fluorinated α-Al2O3(0001), with 10.2 F per nm², ligand transfer F* + GeCl4 → Cl* + GeFCl3, which hands Cl to a top Al atom (originally bonded to 2 O and 2 F), 1.37 nm² cell / r²SCAN+rVV10 (remark: the starting site has a lower form) / Cl-Al distance at the transition state (a bond that the reaction forms) 2.19 Å / Ge-F distance at the transition state (a bond that the reaction forms) 1.97 Å / Ge-Cl distance at the transition state (a bond that the reaction breaks) 2.65 Å / F-Al distance at the transition state (a bond that the reaction breaks) 1.81 Å / lower bound on the transition state's imaginary frequency 63 cm-1